Computed values

## ordered Mg0.5Zn1.5OS in Pmm2
DFT-LDA results
remark: doubtful: the cell and its end members may not have kept one structure
ΔH_mix relative to Mg2OS (Pmmn) and Zn2OS (Pmmn): -45.49 meV atom⁻¹